DFT results

| formula | space group | system | functional | remark | result |
|---|---|---|---|---|---|
| Co-Au-Cu-Sn compound Co2AuCuSn4 | P-3m1, no. 164 | (10-10) surface, 7.0-Å-thick slab | r2SCAN | - | surface energy 1.05 J m⁻² |
| Hf-Nb-Al compound HfNb2Al2 | P4/mbm, no. 127 | point defect Hg_Al, 1/12 substitution | r2SCAN | - | ΔE_sub 1.82 eV |
| Ba2Pt6GeAs | R-3m, no. 166 | (11-20) surface, 10.0-Å-thick slab | r2SCAN | - | mean NN distance 2.601 Å; slab thickness d between the centres of the outermost atoms 9.145 Å; shortest interatomic distance 2.422 Å |
| Ti2MnPt2PdAl2 | P-4m2, no. 115 | neutral point defect V_Pt (next to 4 Al, 4 Mn and 4 Ti), relative to the pure elements, supercell of 32 atoms | r2SCAN | doubtful: it includes the strain energy of another functional's geometry | formation energy E_f 2.98 eV |
| vanadium iron aluminum silicide (VFe4AlSi2) | R-3m, no. 166 | - | r2SCAN | doubtful | conduction-band effective mass 2.18 m_e |
| Mn-Rh-Al compound MnRh2Al3 | P4/mmm, no. 123 | (110) surface, 8.3-Å-thick slab | PBEsol | - | work function Φ 4.87 eV |
| iron cobalt nickel boride (Fe4Co3NiB4) | Amm2, no. 38 | point defect Mo_Fe (site 2 of 3), 1/12 substitution | HSE06 | - | electronic density of states near the Fermi level (within about 0.4 eV) 0.251 states/eV per atom; spin polarization P close to the Fermi level -13.00 %; net μ_spin per cell 47.53 μB; maximum local spin moment 3.113 μB |
| GeSi3 | Pmmn | neutral Si vacancy (next to 2 Ge and 2 Si), 32-atom cell, Si-rich | mBEEF | doubtful: it includes the strain energy of another functional's geometry | formation energy E_f 4.10 eV |
| cobalt platinum germanide (Co5Pt3Ge4) | Pm, no. 6 | - | SOGGA | - | calculated band-gap energy 0.00 eV |
| cesium platinum oxide (Cs4PtO4) | C2/m, no. 12 | (010) surface, 13.2-Å-thick slab | r2SCAN | - | mean NN distance 2.339 Å; slab thickness d between the centres of the outermost atoms 12.35 Å; shortest interatomic distance 1.877 Å |
| Pb3Sn2SeTe4 | I4/mmm, no. 139 | (001) surface, 15.8-Å-thick slab | PBEsol | - | E_vac − E_CBM 3.75 eV |
| yttrium lead carbide (Y3PbC) | Pm-3m, no. 221 | point defect Sb_Pb, 1/8 substitution | MGGAC | - | electronic density of states near the Fermi level (within about 0.4 eV) 0.442 states/eV per atom |
| CrFe3Ir4 | I4/mmm | (100) surface, 9.3 Å film | BEEF-vdW | doubtful | magnetization M 0.82 μB per atom |
| L21 MnCo2Si | - | point defect Sb_Si, 1/8 substitution | MVS | - | electronic density of states near the Fermi level (within about 0.4 eV) 0.434 states/eV per atom; spin polarization P close to the Fermi level 15.33 %; net μ_spin per cell 41.34 μB; maximum local spin moment 3.325 μB |
| Ti-Mn-Pd compound Ti3MnPd4 | P4/mmm, no. 123 | (110) surface, 10.9-Å-thick slab | WC | doubtful: it includes the strain energy of another functional's geometry | surface energy 2.05 J m⁻² |
| Ti2GaC MAX phase | P63/mmc, no. 194 | point defect Pt_Ga, 1/8 substitution | HSE06 | - | electronic density of states near the Fermi level (within about 0.4 eV) 0.358 states/eV per atom |